When TaNb3Fe4Ru4Al4 (space group P-43m, no. 215) (temperature: 300, doping: 20) is calculated with DFT-r2SCAN, the complexity factor with 10²⁰ electrons per cm³ at 300 K is 1.9, the ratio of the best axis's peak power factor with electrons at 300 K to the worst axis's at that doping is 1.0, the complexity factor with 10²⁰ holes per cm³ at 300 K is 3.7 and the ratio of the best axis's peak power factor with holes at 300 K to the worst axis's at that doping is 1.0.
When CaSb2Te4 (space group R-3m, no. 166) (temperature: 300, doping: 20) is calculated with DFT-r2SCAN, the complexity factor with 10²⁰ electrons per cm³ at 300 K is 0.8, the ratio of the best axis's peak power factor with electrons at 300 K to the worst axis's at that doping is 9.5, the complexity factor with 10²⁰ holes per cm³ at 300 K is 1.1 and the ratio of the best axis's peak power factor with holes at 300 K to the worst axis's at that doping is 6.6.
When IrAs2 (space group Fdd2) (temperature: 300, doping: 20) is calculated with DFT-r2SCAN, the complexity factor with 10²⁰ electrons per cm³ at 300 K is 2.3, the ratio of the best axis's peak power factor with electrons at 300 K to the worst axis's at that doping is 2.4, the complexity factor with 10²⁰ holes per cm³ at 300 K is 7.1 and the ratio of the best axis's peak power factor with holes at 300 K to the worst axis's at that doping is 1.3.
We ran DFT-r2SCAN on InNbN2 (space group P63/mmc, no. 194) (temperature: 300, doping: 20) and found that its complexity factor with 10²⁰ electrons per cm³ at 300 K is 4.6, its ratio of the best axis's peak power factor with electrons at 300 K to the worst axis's at that doping is 1.1, its complexity factor with 10²⁰ holes per cm³ at 300 K is 1.1 and its ratio of the best axis's peak power factor with holes at 300 K to the worst axis's at that doping is 1.7.
When cubic antiperovskite Ca3SbN (temperature: 300, doping: 20) is calculated with DFT-r2SCAN, the complexity factor with 10²⁰ electrons per cm³ at 300 K is 2.0, the ratio of the best axis's peak power factor with electrons at 300 K to the worst axis's at that doping is 1.0, the complexity factor with 10²⁰ holes per cm³ at 300 K is 1.3 and the ratio of the best axis's peak power factor with holes at 300 K to the worst axis's at that doping is 1.0.
We ran DFT-r2SCAN on Ge2MoN4 (space group P-6m2, no. 187) (temperature: 300, doping: 20) and found that its complexity factor with 10²⁰ electrons per cm³ at 300 K is 2.1, its ratio of the best axis's peak power factor with electrons at 300 K to the worst axis's at that doping is 892.6, its complexity factor with 10²⁰ holes per cm³ at 300 K is 0.7 and its ratio of the best axis's peak power factor with holes at 300 K to the worst axis's at that doping is 1.6.